* S-for-Si substitution at the (101) twin boundary of C54-TiSi2, solute coverage 1.24 nm⁻², axes a < b < c: DFT (PBEsol) (remark: not checked against measurements; the solute's site lies off the boundary plane) energy of segregation from the same kind of site in bulk TiSi2 to the most stable site (negative if bound) 0.15 eV